crystal, system, functional, remark, result
Hf(NMe2)4 adsorbed on bare rutile TiO2(110), "undissociated, 0.87 molecules/nm²", RPBE-D3//r2SCAN+rVV10, "not checked against measurements; partly dissociated, with a bond stretched by over 18%; the gap nearly closes, so it's sensitive to the cell and method; depends on the slab's thickness; at best metastable, as a reacted form is lower in r2SCAN+rVV10", "E_slab+ads − E_slab − E_ads,free -2.07 eV"
W(CO)6 adsorbed on silicon (100)-(2×1) terminated with one H per dimer atom, "undissociated, 0.85 molecules/nm²", r2SCAN+rVV10, not checked against measurements, "E_slab+ads − E_slab − E_ads,free -0.42 eV"
first-order saddle point along the gas-phase abstraction path from GeCl2 + SiH3 to GeCl + SiH3Cl, on the doublet potential energy surface, ωB97X-D3(BJ), -, absolute frequency of the imaginary mode 203 cm-1; length of the additional Ge-Si bond between the two reactants 2.64 Å; Mayer bond index of the additional Ge–Si bond joining the two reactants 0.55; Σq_Hirshfeld (atoms of reactant 1) -0.06 e; summed atomic spin populations Σρ_spin of the reactant 1 fragment 0.69
Si3Ge (P-4m2) with Sn on 1.56% of the Ge sites (1.9×10²⁰ cm⁻³), "ordered alloy, periodic array of neutral dopants, at the undoped r2SCAN lattice, no spin-orbit coupling", LAK on r2SCAN geometries, not checked against measurements, no. of free carriers per dopant (host conduction or valence band) 0.00